YO(OH) (Pmn21) by HSE06 → calculated electronic band gap 6.44 eV